Computed values

r²SCAN predicts that B2 MnNi (Pm-3m) has a magnetisation of 2.247 T and a size of the spin polarisation at Fermi level of 40 %.
a dielectric-dependent hybrid with spin–orbit coupling predicts that β-(Al0.75Ga0.25)2O3/β-(Al0.625Ga0.375)2O3, coherently strained to (010)-oriented β-AlGaO3 (remark: this method failed a lab check: barrier for holes) has a hole barrier from the first layer into the second of -0.0726 eV.
r²SCAN+rVV10 predicts that TiN(100) [Fm-3m] on HgF2(100) [Fm-3m] has a shortest distance across of 1.77 Å and an interface dipole of -4.63 eV.
r²SCAN+rVV10 gives BaMg2Bi2(0001) [P-3m1] on Ba2MgWO6(100) [Fm-3m] a work of separation of 1.13 J/m², a shortest distance across of 2.04 Å and an interface dipole of 0.343 eV.
r²SCAN+rVV10 with HSE06 band edges predicts that a Ta(100) [Im-3m]/ZnSiN2(010) [Pna21] stack (remark: this method failed a lab check: a barrier's change between two metals on one substrate) has an electron barrier of 2.07 eV and a hole barrier of 2.81 eV.
HSE06 with r²SCAN's spin-orbit shift gives 1L-WSTe/1L-SnS a theoretical lower sheet's gap of 2.13 eV and a theoretical upper sheet's gap of 1.65 eV.
a dielectric-dependent hybrid with spin–orbit coupling predicts that SrSn0.5Ti0.5O3/SrSn0.25Ti0.75O3, coherently strained to (001)-oriented SrSn0.5Ti0.5O3 (remark: this method failed a lab check: barrier for electrons) has an electron barrier from the first layer into the second of -1.19 eV.
r²SCAN+rVV10 predicts that Be2C(111) [Fm-3m] on RbYS2(0001) [R-3m] has a work of separation of 0.184 J/m², a shortest distance across of 3.38 Å and an interface dipole of 0.339 eV.
r²SCAN+rVV10 predicts that PdCu3(110) [Pm-3m] on AlGa3N4(010) [Cm] [wurtzite (11-20)] (remark: this method failed a lab check: work of separation) has a work of separation of 2.03 J/m².
HSE06 with spin–orbit coupling gives CdSSe (Se content 37.5%)/InP, coherently strained to (110)-oriented InP (remark: this method failed a lab check: barrier for electrons) an electron barrier from the first layer into the second of 0.228 eV.
r²SCAN+rVV10 with HSE06 band edges gives a Ba3W2O9(01-12) [R-3c]/Cs2PbCl6(110) [Fm-3m] heterostructure a valence offset (film less substrate) of 1.28 eV and a conduction offset (film less substrate) of 3.78 eV.
r²SCAN+rVV10 predicts that Rb2S(110) [Fm-3m] on ZnO(11-20) [P63mc], fit 2 has a work of separation of 0.876 J/m², a shortest distance across of 2.26 Å and an interface dipole of -1.42 eV.
r²SCAN with HSE06 band edges gives AlSi3 on amorphous Al2O3 (remark: a learned potential made the glass; doubtful) a hole barrier of 4.56 eV.
r²SCAN+rVV10 gives CsHgF3(110) [Pm-3m] on SnO2(100) [P42/mnm] a work of separation of 1.14 J/m², a shortest distance across of 1.97 Å and an interface dipole of -1.01 eV.
r²SCAN gives Co2Hf3Zn3 (Cmcm, no. 63) a bulk modulus of 131 GPa.
r²SCAN+rVV10 gives P63/mmc Li3P(0001) on Pnma GeS(100) a work of separation of 0.530 J/m², a shortest distance across of 2.36 Å and an interface dipole of -1.85 eV.